{"formula": "PdPtSi2", "sg": "P21/m", "case": "Ag-for-Pt substitution, 12.5% Ag", "xc": "PBEsol", "lattice parameter along the a axis [Å]": 5.566, "length of lattice vector b [Å]": 3.546, "unit-cell parameter c [Å]": 6.005, "⟨dNN⟩ (dopant site, 10-fold coordination) [Å]": 2.693, "ΔV_atom/V_atom [%]": 0.614}
{"formula": "4H-tin disulfide", "case": "nanosheet, 3 layers", "xc": "HSE06@PBE", "calculated lowest direct bandgap [eV]": 2.367, "lab value": "bulk SnS2 (CdI2 type (C6), P-3m1): smallest direct gap = 2.88 eV (direct transition, optical absorption)"}
{"formula": "Al4GaAs5", "sg": "Cm", "xc": "r2SCAN", "V/N [Å³ per atom]": 22.8}
{"formula": "Sn3Ge5", "sg": "P3m1", "case": "In-for-Sn substitution (site 1 of 3), 1 in 12", "xc": "PBEsol", "calculated energy separation between the highest filled and lowest empty states [eV]": 0.000}
{"formula": "hexagonal vanadium diboride(11-20) surface", "case": "9.0 Å film", "xc": "optB86b-vdW", "remark": "doubtful: it includes the strain energy of another functional's geometry", "γ_surf [J/m2]": 3.51}
{"formula": "MgO2 (magnesium peroxide)", "sg": "R-3m", "case": "(11-20) surface plane, 6.3 Å film", "xc": "HSE06@PBE", "conduction band minimum below the vacuum level [eV]": 1.74}
{"formula": "SnSi5C6", "sg": "P3m1", "case": "neutral C on the Si site (site 4 of 5), 48-atom cell", "xc": "HSE06@PBE", "calculated largest Eg near the Fermi energy [eV]": 1.369, "calculated energy separation between the highest filled and lowest empty states [eV]": 1.369}
{"formula": "Mo4S5Se3", "sg": "P3m1", "case": "neutral Mo vacancy (site 2 of 4), 36-atom cell", "xc": "PBE+D3(BJ)", "remark": "doubtful", "net spin magnetisation per cell [Bohr magnetons]": 0.252, "maximum spin magnetic moment on a single atom [Bohr magnetons]": 0.027}